Simulation summary

Compound, System, Functional, Remark, Vibrational frequency in the harmonic approximation [cm^-1], ν̃_harm with H replaced by ²H [cm^-1]
low-cristobalite SiO₂(101) (single-silanol coverage: 4.9 nm⁻²), "band of the symmetric Ru-C stretch of C bonded to O and Ru (one mode per cell) at the reacting site before the step O-Ru(C5H5)(CO)2* + H2O → O-Ru(OH)(CO)2* + CpH (earlier: RuCpEt(CO)2 binds at O-H and loses Et as C2H6), cell covering 1.6 square nanometres", r2SCAN+rVV10, "such values missed their lab check in r2SCAN+rVV10; less sure, as it couples to atoms that were held", 494, 492